DFT-PBE predicts that Hg5Se2Te3 (space group C2) (+3% biaxial strain in the (001) plane) has an energy relative to the unstrained cell of 8.499 meV/atom and a mean in-plane stress, positive in tension of 1.328 GPa.
PBE+D3(BJ) predicts that ClK ((001) in-plane biaxial strain of -3.6%) has an energy relative to the unstrained cell of 14.90 meV/atom and a mean in-plane stress, positive in tension of -2.376 GPa.
PET-OMAD-S (machine-learned potential) predicts that orthorhombic B4Nb3 (space group #71) ((001) in-plane biaxial strain of -3%) has an energy relative to the unstrained cell of 32.67 meV/atom and a mean in-plane stress, positive in tension of -17.84 GPa.
DFT-PBE gives hexagonal AlO4P (space group #186) ((0001) in-plane biaxial strain of +1.2%) an energy relative to the unstrained cell of 3.102 meV/atom and a mean in-plane stress, positive in tension of 2.547 GPa.
DFT-PBEsol gives rhombohedral Cd5Sn (space group #155) (+2% (0001) biaxial strain, out-of-plane dimension fixed) (remark: doubtful) an energy relative to the unstrained cell of 0.737 meV/atom.
PW91 predicts that LiFe6Ge3Si (space group R3m) (-3.6% uniaxial strain along [0001]) (remark: doubtful: it includes the strain energy of another functional's geometry) has an energy relative to the unstrained cell of 8.410 meV/atom.
DFT-PBE gives monoclinic HfLi2O3 (space group #12) ((001) in-plane biaxial strain of +3%) an energy relative to the unstrained cell of 18.09 meV/atom and a mean in-plane stress, positive in tension of 8.226 GPa.
GFN1-xTB (tight binding) gives tetragonal AlInP2 (space group #115) (uniaxially strained by +1% along [110]) an energy relative to the unstrained cell of 0.414 meV/atom and a uniaxial stress, positive in tension of 0.572 GPa.
PET-OMAD-S (machine-learned potential) predicts that rhombohedral GeN8Si3SnZr (space group #160) (uniaxial [0001] strain of +2.4%, laterally clamped) has an energy relative to the unstrained cell of 7.223 meV/atom and a uniaxial stress, positive in tension of 8.653 GPa.
DFT (LDA) predicts that trigonal Bi5SbSe6 (space group #156) (strained +4.5% in shear between [1-100] and [0001]) has an energy relative to the unstrained cell of 7.328 meV/atom and a shear stress of 1.881 GPa.
MACE-MPA-0 (machine-learned potential) gives orthorhombic Fe9PtSn2 (space group #65) (uniaxial [100] strain of +3.6%, laterally clamped) an energy relative to the unstrained cell of 12.60 meV/atom and a uniaxial stress, positive in tension of 7.789 GPa.
DFT (LDA) predicts that an isolated sheet of BiSbTe3 (isotropic in-plane strain of +2%) has an energy relative to the unstrained cell of 5.718 meV/atom and a mean in-plane stress, positive in tension of 1.452 N/m.
PET-OMAD-S (machine-learned potential) gives orthorhombic MoSi6W2 (space group #21) ((001) in-plane biaxial strain of -0.5%) an energy relative to the unstrained cell of 0.827 meV/atom and a mean in-plane stress, positive in tension of -1.998 GPa.
DFT-PBEsol gives CSi2N4 (space group P21/m) (-1% uniaxial strain along [010]) an energy relative to the unstrained cell of 1.406 meV/atom and a uniaxial stress, positive in tension of -5.048 GPa.
PBE+D3 gives beta-NaS (+3% (11-20) biaxial strain, out-of-plane dimension fixed) an energy relative to the unstrained cell of 7.027 meV/atom and a mean in-plane stress, positive in tension of 1.507 GPa.
DFT-PBEsol predicts that Ge3SiC (space group R3m) (-3% uniaxial strain along [0001], other dimensions held) has an energy relative to the unstrained cell of 12.13 meV/atom and a uniaxial stress, positive in tension of -7.407 GPa.
SevenNet-0 (machine-learned potential) gives K3TaNb2O9 (space group P4/mmm) (+1.12% shear strain between [001] and [110]) an energy relative to the unstrained cell of -2.563 meV/atom and a shear stress of 0.904 GPa.
Stillinger-Weber (force field) predicts that hexagonal SZn (space group #186) ((11-20) in-plane biaxial strain of -0.8%) has an energy relative to the unstrained cell of 0.802 meV/atom and a mean in-plane stress, positive in tension of -0.821 GPa.
DFT-PBEsol predicts that tetragonal TbTe2 (space group #129) ((001) in-plane biaxial strain of +2.25%) (remark: doubtful) has an energy relative to the unstrained cell of 11.27 meV/atom.
RPBE gives orthorhombic Ag2S (space group #63) (-1.5% (001) biaxial strain, out-of-plane dimension fixed) an energy relative to the unstrained cell of 2.817 meV/atom and a mean in-plane stress, positive in tension of -1.488 GPa.
PET-MAD-S 1.6+D3(BJ) (machine-learned potential) gives Al2O3 (space group R3m) (+2.4% uniaxial strain along [0001]) an energy relative to the unstrained cell of 6.127 meV/atom and a uniaxial stress, positive in tension of 9.079 GPa.
GFN1-xTB (tight binding) gives NTi (uniaxial [001] strain of +2%, laterally clamped) an energy relative to the unstrained cell of 5.024 meV/atom and a uniaxial stress, positive in tension of 6.788 GPa.
rigid-ion Morse (force field) gives rhombohedral O3SiZn (space group #155) (uniaxially strained by -1% along [0001]) an energy relative to the unstrained cell of 1.199 meV/atom and a uniaxial stress, positive in tension of -4.311 GPa.
PET-OMat-S (machine-learned potential) predicts that KLiNb2O6 (space group R3m) (+1.6% biaxial strain in the (0001) plane) has an energy relative to the unstrained cell of 3.252 meV/atom and a mean in-plane stress, positive in tension of 1.842 GPa.